SrY2F8 (P4/mmm), S replacing F, 1/24 substitution
functional: SevenNet-l3i5+D3(BJ) (machine-learned potential)
ΔE_sub: 5.7 eV

Y2FeZnC (P4/mmm), Cu replacing Fe, 1/6 substitution
functional: GAM
remark: doubtful: it includes the strain energy of another functional's geometry
ΔE_sub: 0.4 eV

In (I4/mmm), Ga substituting for In, 1 in 32
functional: PBEsol
ΔE_sub: 0.1 eV

TaWSe2Te2 (P3m1), S replacing Se (site 2 of 4), 1/12 substitution
functional: optB88-vdW
remark: doubtful: it includes the strain energy of another functional's geometry
ΔE_sub: -0.6 eV

Ba2TiMoO6 (I4/mmm), S replacing O, 1/18 substitution
functional: optB88-vdW
remark: doubtful: it includes the strain energy of another functional's geometry
ΔE_sub: 4.3 eV

BaSi2 (P4332), Sr substituting for Ba, 1 in 16
functional: r2SCAN
ΔE_sub: 0.1 eV

cinnabar (HgS) (P3221), Ge substituting for S, 1 in 12
functional: LDA
ΔE_sub: 1.6 eV

Ga3AlSeTe5 (Cm), S substituting for Se, 1 in 5
functional: r2SCAN+rVV10
remark: doubtful: it includes the strain energy of another functional's geometry
ΔE_sub: -0.2 eV

Cu3AsS4 (I-42m), Ni substituting for As, 1 in 5
functional: PET-OMat-S (machine-learned potential)
ΔE_sub: -0.1 eV

Th5Pb4 (P63/mcm), Sn replacing Pb (8-fold site), 1/16 substitution
functional: SevenNet-l3i5 (machine-learned potential)
ΔE_sub: -0.6 eV

plutonium(III) oxysulfide (P-3m1), P replacing S, 1/6 substitution
functional: PBEsol
ΔE_sub: 1.4 eV

ZnHfN2 (I-42d), C replacing N, 1/16 substitution
functional: MACE-MPA-0 (machine-learned potential)
ΔE_sub: 2.7 eV

rock-salt ScN (Fm-3m), Ge substituting for Sc, 1 in 27
functional: MACE-MPA-0 (machine-learned potential)
ΔE_sub: 5.2 eV

ordered Rh2ZnSn0.5Si0.5 (P4/mmm), Sb replacing Sn, 1/4 substitution
functional: r2SCAN+D3(BJ)
ΔE_sub: 0.5 eV

ordered Hg0.5Zn0.5Se0.5Te0.5 (P-4m2), Au replacing Zn (next to 4 Se), 1/8 substitution
functional: vdW-DF2
remark: doubtful: it includes the strain energy of another functional's geometry
ΔE_sub: 1.8 eV

wurtz-stannite MgCu2SiS4, Te replacing Mg, 1/4 substitution
functional: MACE-MPA-0 (machine-learned potential)
ΔE_sub: 4.2 eV

SrRh6As4 (P-6m2), Sn replacing As (9-fold site), 1/12 substitution
functional: PBEsol
ΔE_sub: 0.5 eV

FePd2O6, Ni substituting for Pd in a sheet, 1 in 8
functional: PBEsol
ΔE_sub: -1.0 eV

Ba2MgAg3Zn4 (C222), Al replacing Zn (site 1 of 3), 1/12 substitution
functional: r2SCAN
ΔE_sub: -0.1 eV

ScSbSe3, Cd replacing Sb in a sheet, 1/4 substitution
functional: SOGGA
ΔE_sub: 0.2 eV

β-molybdenum diboride, Zr replacing Mo, 1/8 substitution
functional: PET-OMat-S (machine-learned potential)
ΔE_sub: -0.4 eV

ordered W0.5Mo0.5STe (R3m), Sb replacing Mo, 1/4 substitution
functional: r2SCAN
remark: doubtful: it includes the strain energy of another functional's geometry
ΔE_sub: 4.1 eV

magnesium orthogermanate (Fd-3m), Bi replacing Ge, 1/8 substitution
functional: LDA
remark: doubtful: it includes the strain energy of another functional's geometry
ΔE_sub: 3.5 eV

A15 Mo3Pt, Mn replacing Mo, 1/24 substitution
functional: r2SCAN
ΔE_sub: -0.1 eV